DFT results

Calculations on n-type conduction in theta-Al2O3 with r2SCAN + SOC yield a S (300 K, doping 1e+18 cm⁻³) of -374 μV K⁻¹, a S (300 K, doping 1e+19 cm⁻³) of -186 μV K⁻¹ and a S (300 K, doping 1e+20 cm⁻³) of -55 μV K⁻¹.
Calculations on BaNiC2 (Amm2) with r2SCAN meta-GGA yield a largest ωLO among the polar modes of 1526 cm^-1.
Calculations on positive charge carriers (holes) in BeSnN2 (Pna2_1) with HSE06 + SOC yield a maximum PF/τ at 300 K of 10 ×10¹⁰ W/(m K² s), a maximum PF/τ at 600 K of 32 ×10¹⁰ W/(m K² s) and a maximum PF/τ at 900 K of 57 ×10¹⁰ W/(m K² s).
Calculations on Cu2WTe4 (P-42m) (at 300 K) with r2SCAN+rVV10 yield a median group speed of heat-carrying modes in the direction of poorest heat conduction of 0.90 km/s and a median phonon lifetime (heat-carrying modes, minimum-κ direction) of 46 ps.
With r2SCAN meta-GGA, we obtain for K4CdV5O15Cl (P4) an electron–LO-phonon coupling constant αe of 14.2, a Fröhlich coupling constant α for holes of 12.1 and a mean LO phonon frequency ωLO of 36 meV.
Calculations on ordered In0.25Al0.75Sb (P-43m) with r2SCAN+rVV10 yield an average linear CTE at 1000 K of 5.4 ×10⁻⁶ K⁻¹ and an average linear CTE at 1300 K of 5.5 ×10⁻⁶ K⁻¹.
With r2SCAN meta-GGA, we obtain for Ca2B2O5 (P212121) (remark: signs depend on the cell's orientation) a Pockels coefficient r52 of -0.05 pm/V, a Pockels coefficient r63 of -0.02 pm/V and a Pockels coefficient r41 of -0.01 pm/V.
Calculations on Cs4Pa3O10 (I4/mmm) (600 K) with r2SCAN meta-GGA yield a median group speed of heat-carrying modes in the direction of poorest heat conduction of 1.2 km/s and a median phonon lifetime (heat-carrying modes, minimum-κ direction) of 15 ps.
With r2SCAN meta-GGA, we obtain for Ba3Ga3TaSi2O14 (P321) a powder SHG coefficient of 0.76 pm/V, a largest nonlinear optical coefficient d with fundamental and second harmonic polarised in the same direction of 1.09 pm/V and a Miller coefficient of 0.061 pm/V.
With r2SCAN+U, we obtain for KFeCl3 (Pnma) a shortest Fe–Cl bond length of 2.36 Å and a shortest K–Cl bond length of 3.20 Å.
Calculations on Cu2CdSiTe2Se2 (Fmm2) with r2SCAN meta-GGA yield a hole Fröhlich coupling constant of 0.37 and a Fröhlich α for electrons of 0.18.
Calculations on MnTa2S6 (C2/m) (600 K) with r2SCAN+rVV10 yield a frequency below which phonons contribute 50% of κL in 100 nm grains of 64 cm^-1 and a frequency below which phonons contribute 90% of κL in 100 nm grains of 170 cm^-1.
With r2SCAN+rVV10, we obtain for Ba6Zn6ZrS14 (I4/mcm) (at 300 K) a lattice thermal conductivity along the a axis of 0.88 W m-1 K-1, a phonon thermal conductivity along b of 0.88 W m-1 K-1 and a phonon thermal conductivity parallel to c of 1.7 W m-1 K-1.
With r2SCAN+rVV10, we obtain for stannite-type Cu2ZnSiTe4 a heat capacity per unit mass at 300 K of 0.261 J g⁻¹ K⁻¹.
Calculations on ordered Hf0.5Zr0.5S2 (C2/m) with r2SCAN+rVV10 yield a max. phonon frequency of 348 cm^-1, a frequency of the highest longitudinal optical (LO) mode at the Γ point of 342 cm^-1, a phonon band centre of 216 cm^-1, a θD (from mean phonon frequency) of 414 K, a widest phononic band gap of 0 cm^-1 and an E_ZPE of 40.1 meV atom⁻¹.
With r2SCAN + SOC, we obtain for positive charge carriers (holes) in SmRh3C (Pm-3m) (remark: The undoped crystal's own electrons and holes change the coefficient by 10 μV/K or more up to 10²⁰ per cm³ at 300 K, up to 10²¹ at 600 K and up to 10²¹ at 900 K, and the second set's often at heavier doping and lower temperature too. Those values, of which some even have their sign reversed, hang on the overlap, and on giving electrons and holes the same relaxation time. r2SCAN can close a real gap. In the DFT code and without spin-orbit coupling, HSE06 gives these bands no gap) a S (600 K, doping 1e+18 cm⁻³) of -12 μV K⁻¹, a S (600 K, doping 1e+19 cm⁻³) of -12 μV K⁻¹, a S (600 K, doping 1e+20 cm⁻³) of -12 μV K⁻¹ and a S (600 K, doping 1e+21 cm⁻³) of 3 μV K⁻¹.
With r2SCAN+U, we obtain for BaCo3(P2O7)2 (P2_1/c) a formation energy of -2.40 eV per atom.
Calculations on BaPdAs (P-6m2) with r2SCAN meta-GGA yield a plasma frequency along the a axis of 5.2 eV and a plasma energy along the c axis of 1.2 eV.
With r2SCAN + SOC, we obtain for n-type conduction in ordered Mg0.8Zn0.2O (C2/m) a S (900 K, doping 1e+18 cm⁻³) of -504 μV K⁻¹, a S (900 K, doping 1e+19 cm⁻³) of -308 μV K⁻¹ and a S (900 K, doping 1e+20 cm⁻³) of -132 μV K⁻¹.
With r2SCAN meta-GGA, we obtain for SrCu2GeS4 (C2) (at 300 K) a median free path of the heat carriers of 15 nm, a median speed of heat-carrying phonons of 2.1 km/s and a median relaxation time of heat-carrying phonons of 6.2 ps.
Calculations on TaW3 (P4/mmm) with r2SCAN meta-GGA yield a phonon energy at 50% accumulation of the 77 K electrical resistivity of 19 meV.
Calculations on PbCuP2O7 (P21/c) (at 300 K) with r2SCAN meta-GGA yield an intragranular κ_lat along the a axis (grain size 100 nm) of 0.78 W m-1 K-1, a lattice thermal conductivity along the b axis within a single 100 nm grain of 1.5 W m-1 K-1 and a lattice thermal conductivity along the c axis within a single 100 nm grain of 1.2 W m-1 K-1.
Calculations on Nb6AlTe (Pm-3) with r2SCAN meta-GGA yield a phonon energy at 50% accumulation of the 77 K electrical resistivity of 17 meV.
Calculations on CuMn2(PO4)2 (P-1) with r2SCAN+U (remark: without LO-TO splitting) yield a top zone-centre optical mode of 1088 cm^-1.